[r²SCAN] Ni6Zn2N, (111) film, about 12 Å thick (on the ordered crystal's own axes), with Co for the outermost Ni: density of states within about 0.2 eV of the Fermi level = 0.472 states/eV per atom, spin polarisation near the Fermi level = 5.38 %, largest spin moment on one atom = 1.701 μB
[HISS] trigonal platinum zinc germanide (Pt2ZnGe2) (P-3m1), (0001) surface plane, 10.3 Å film: density of states within about 0.2 eV of the Fermi level = 0.173 states/eV per atom
[r²SCAN] trigonal Sc3HfC2S2 (11-20) (P3m1), 8.5 Å film: density of states within about 0.2 eV of the Fermi level = 0.251 states/eV per atom
[LDA] tetragonal RuPtNi2 intermetallic (P4/mmm), (110) surface plane, 9.3 Å film: density of states within about 0.2 eV of the Fermi level = 1.340 states/eV per atom
[HSE12s] orthorhombic Pt3Ag7 intermetallic (Pmm2), (110) surface plane, 6.9 Å film: density of states within about 0.2 eV of the Fermi level = 0.384 states/eV per atom
[r²SCAN] tetragonal titanium molybdenum carbide (Ti4MoC4) (I4/m), (100) surface plane, 10.1 Å film: density of states within about 0.2 eV of the Fermi level = 0.437 states/eV per atom
[HISS] hexagonal Y6MnSn2 intermetallic (P-62m), (10-10) surface plane, 20.9 Å film: density of states within about 0.2 eV of the Fermi level = 0.416 states/eV per atom, spin polarisation near the Fermi level = -73.21 %, largest spin moment on one atom = 4.541 μB
[r²SCAN] monoclinic calcium ruthenium rhodium oxide (Ca2RuRhO6) (C2/m), (110) surface plane, 11.9 Å film (remark: doubtful): density of states within about 0.2 eV of the Fermi level = 0.328 states/eV per atom, largest spin moment on one atom = 1.277 μB
[r2SCAN+SOC] orthorhombic PtAu3 intermetallic (Pmmm): density of states within about 0.2 eV of the Fermi level = 0.379 states/eV per atom, mean Fermi velocity = 7.455 10⁵ m/s
[PBEsol] RuIr2Co, (100) film, about 8 Å thick ({110} on the underlying tetragonal axes), with Pt for the outermost Ru (remark: doubtful): density of states within about 0.2 eV of the Fermi level = 1.376 states/eV per atom, spin polarisation near the Fermi level = -7.61 %, largest spin moment on one atom = 1.496 μB
[r²SCAN] Nb3B2 (P4/mbm), (101) surface, 4.3 Å film: density of states within about 0.2 eV of the Fermi level = 0.618 states/eV per atom
[LDA] AgSn5 (Cmmm): density of states within about 0.2 eV of the Fermi level = 0.484 states/eV per atom
[PBEsol] rhombohedral SrAgBi intermetallic (R-3m), (11-20) surface plane, 7.5 Å film: density of states within about 0.2 eV of the Fermi level = 0.381 states/eV per atom
[r2SCAN+SOC] Sc6PtCu5 (Cmmm), (010) surface, 20.5 Å film: density of states within about 0.2 eV of the Fermi level = 0.700 states/eV per atom
[HSE06] Fe6Ga (R-3m), (0001) surface, 17.1 Å film: density of states within about 0.2 eV of the Fermi level = 0.373 states/eV per atom, largest spin moment on one atom = 3.380 μB
[BEEF-vdW] tetragonal ZrCo2Ni4 intermetallic (I4/mmm), (101) surface plane, 7.3 Å film: density of states within about 0.2 eV of the Fermi level = 1.269 states/eV per atom, spin polarisation near the Fermi level = -59.77 %, largest spin moment on one atom = 1.698 μB
[PBEsol] MoSi2-type Au2Al (101), 15.6 Å film: density of states within about 0.2 eV of the Fermi level = 0.236 states/eV per atom
[r²SCAN] Au4Cu5Zn, (100) film, about 13 Å thick (on the ordered crystal's own axes), with Pt for the outermost Au: density of states within about 0.2 eV of the Fermi level = 0.311 states/eV per atom
[LDA] Sc3O (P6322): density of states within about 0.2 eV of the Fermi level = 1.461 states/eV per atom
[PBEsol] BaIrNiAs2 (I-4m2), (100) surface, 8.0 Å film: density of states within about 0.2 eV of the Fermi level = 0.560 states/eV per atom
[MGGAC] tetragonal Mg3Sc4Hf intermetallic (P4/mmm): density of states within about 0.2 eV of the Fermi level = 0.759 states/eV per atom
[r²SCAN] tetragonal LaIr2In2 intermetallic (I4/mmm), (100) surface plane, 6.4 Å film: density of states within about 0.2 eV of the Fermi level = 0.759 states/eV per atom
[PBEsol+SOC] tetragonal TiTa2 intermetallic (I4/mmm), (110) surface plane, 13.9 Å film: density of states within about 0.2 eV of the Fermi level = 1.576 states/eV per atom
[PBEsol] orthorhombic BaSnBi2 intermetallic (Cmcm), (010) surface plane, 12.3 Å film: density of states within about 0.2 eV of the Fermi level = 0.397 states/eV per atom